## gas-phase reaction TiI(NMe2)3 → Ti(NMe2)3 + I
PBE0-D3(BJ) results
Ti-I bond length to the leaving ligand in the reactant: 2.660 Å
cumulative Wiberg-Mayer bond order of the leaving ligand to the remaining fragment: 0.75
relaxed force constant of the bond that breaks: 123 N/m
q_Bader(LG), reactant (LG = leaving group): -0.65 e
electronic dissociation energy to unrelaxed fragments: 403 kJ mol⁻¹

## gas-phase reaction TiI4 → TiI3 + I
PBE0-D3(BJ) results
Ti-I bond length to the leaving ligand in the reactant: 2.528 Å
cumulative Wiberg-Mayer bond order of the leaving ligand to the remaining fragment: 1.17
relaxed force constant of the bond that breaks: 177 N/m
q_Bader(LG), reactant (LG = leaving group): -0.43 e
electronic dissociation energy to unrelaxed fragments: 286 kJ mol⁻¹